La2Cu3Pd3Ni4 (Cmmm) was studied in MACE-MPA-0 (machine-learned potential), where its E_f equals -0.37 eV atom⁻¹.